PBE predicts that RuCo7 (Amm2) (under uniaxial strain of -1% in the [010] direction) has a longest distance from Ru to its first shell of neighbours of 2.572 Å and a mean transverse strain of 0.221 %.

PBEsol gives Ru3NiSi4 (Pm) (-3.6% biaxial strain in the (100) plane) a longest distance from Ru to its first shell of neighbours of 2.469 Å and a strain normal to the (100) plane of 3.341 %.

PBEsol gives marcasite-type ruthenium diphosphide (Pnnm) (at 4 GPa) a longest distance from Ru to its first shell of neighbours of 2.353 Å and a change in volume of -1.866 %.

PBEsol gives arsenopyrite-type RuSbS (under uniaxial strain of +1.5% in the [010] direction) a longest distance from Ru to its first shell of neighbours of 2.774 Å and a mean transverse strain of -0.320 %.

LDA gives ordered Ba0.5Sr0.5RuO3 (Imm2) a longest distance from Ru to its first shell of neighbours of 1.970 Å.

PBEsol gives GdLaRu4Si4 (Cmmm) (+1% biaxial strain parallel to (010)) a longest distance from Ru to its first shell of neighbours of 2.384 Å and a strain normal to the (010) plane of -0.835 %.

PBEsol gives Zr3WRu2Si3 (Amm2) (+1% biaxial strain parallel to (100)) a longest distance from Ru to its first shell of neighbours of 3.031 Å and a strain normal to the (100) plane of -1.107 %.

rev-vdW-DF2 predicts that ordered RuCl1.5Br1.5 (Amm2) has a longest distance from Ru to its first shell of neighbours of 2.488 Å.

PBE gives Sr6Ru2ZnO12 (C2/m) (at 3 GPa) a longest distance from Ru to its first shell of neighbours of 2.054 Å and a change in volume of -2.426 %.

PBE gives RuRh (C2/m) (+1.6% biaxial strain parallel to (100)) a longest distance from Ru to its first shell of neighbours of 2.775 Å and a strain normal to the (100) plane of -0.728 %.

r2SCAN gives SrRuO3 (Pnma) (-1.2% biaxial strain in the (100) plane) a longest distance from Ru to its first shell of neighbours of 1.994 Å and a strain normal to the (100) plane of 1.557 %.

PBEsol predicts that WRuO4 (Cmmm) (+1% biaxial strain parallel to (010)) has a longest distance from Ru to its first shell of neighbours of 2.034 Å and a strain normal to the (010) plane of -0.385 %.

PBE predicts that RuNiGe2 (P21) (-1.5% biaxial strain parallel to (010)) has a longest distance from Ru to its first shell of neighbours of 3.046 Å and a strain normal to the (010) plane of 1.929 %.

PBEsol gives Ru5Cu2Al3 (P2/m) (at 15 GPa) a longest distance from Ru to its first shell of neighbours of 2.922 Å and a change in volume of -5.613 %.

r2SCAN predicts that ordered Sr0.5Ca0.5RuO3 (Imm2) (under uniaxial strain of +0.75% in the [100] direction) has a longest distance from Ru to its first shell of neighbours of 1.999 Å and a mean transverse strain of -0.215 %.

PBEsol predicts that OsRuB4 (Pmm2) (-2% biaxial strain parallel to (001)) has a longest distance from Ru to its first shell of neighbours of 2.275 Å and a strain normal to the (001) plane of 0.787 %.

r2SCAN gives RuCo2NiSi8 (Pmmm) (+0.75% biaxial strain parallel to (001)) a longest distance from Ru to its first shell of neighbours of 2.439 Å and a strain normal to the (001) plane of -0.844 %.

r2SCAN predicts that Ru2Si (Pnma) (+1% biaxial strain parallel to (100)) has a longest distance from Ru to its first shell of neighbours of 2.899 Å and a strain normal to the (100) plane of -0.943 %.

PBEsol predicts that Ru3Ni (Pmmm) has a longest distance from Ru to its first shell of neighbours of 2.670 Å.

PBE gives Ru2NiAl3 (Pmmm) (+1.5% uniaxial strain along [100]) a longest distance from Ru to its first shell of neighbours of 3.079 Å and a mean transverse strain of -0.415 %.

PBE predicts that Ru3NiCuAl3 (Amm2) (+1% biaxial strain parallel to (001)) has a longest distance from Ru to its first shell of neighbours of 3.045 Å and a strain normal to the (001) plane of -0.719 %.

PBEsol gives Mo3Ru3P2 (Pm) (at 4 GPa) a longest distance from Ru to its first shell of neighbours of 2.941 Å and a change in volume of -1.587 %.

PBE predicts that marcasite-type RuSb2 (Pnnm) (-1.2% biaxial strain in the (001) plane) has a longest distance from Ru to its first shell of neighbours of 2.663 Å and a strain normal to the (001) plane of 0.689 %.

LDA gives Ru2AsS (Pmm2) (at 10 GPa) a longest distance from Ru to its first shell of neighbours of 2.884 Å and a change in volume of -4.724 %.